With LDA on r2SCAN+rVV10 geometries, we obtain for a free-standing (011) film of 8 cation layers cut from polar orthorhombic (Pca21) ZrO2 (polar axis c, at +3% biaxial strain, with 1 × (OH⁻ added on the positive face and H⁺ added on the negative face) per 40 Å² cell) (remark: not checked against measurements; includes the effect of the field from its faces' net charge; rough, as the bare film leaves this phase) an energy change from the bare film (per pair of charges put on the faces, taking up H2O, negative if favorable) of -0.978 eV.

With HSE06 on r2SCAN geometries, we obtain for an O atom (bonded to 4 In; 3.99 Å from the defect) at interstitial H (charge -1; as H on metal; nearest metals In at 1.9 Å, In at 2.3 Å, In at 2.9 Å, Ga at 3.1 Å and Ga at 3.4 Å) in amorphous phase of In-Ga-Zn-O with 10:1:1 cation stoichiometry (remark: such values missed their lab check; a learned potential made the glass; usually not the lowest form at this charge) a quadrupole coupling C_Q of ¹⁷O of 1.22 MHz.

With rev-vdW-DF2//r2SCAN+rVV10, we obtain for the reaction Mo(cht)(CO)3 → Mo(cht)(CO)2* + CO* (Mo(cht)(CO)3 = tricarbonyl(cycloheptatriene)molybdenum) at a full inhibitor layer of (dimethylamino)trimethylsilane (bound by SiMe3(NMe2) → SiC5H14N* + ½ H2; 2.0 per nm²), less one molecule per cell, on clean molybdenum (110) surface (1.54 nm² supercell) (remark: not checked against measurements; from a constrained structure, not a true saddle) a transition-state energy (relative to the separated reactants) of -5.22 eV, an activation barrier (from the adsorbed state) of -0.04 eV and a shift of the transition-state energy by the inhibitor (inhibited less uninhibited surface, each at its best site) of -0.28 eV.

Calculations on BCl$_3$ on NH$_2$/NH-covered amorphous Si$_3$N$_4$ (4.3 and 4.3 per nm², respectively) (molecular adsorption, coverage 0.86 nm⁻²) with r2SCAN+rVV10 (remark: not checked against measurements; one small patch, and a learned potential made the glass; the surface is metastable, as it has a lower form) yield an adsorption energy (negative if bound) of -1.78 eV.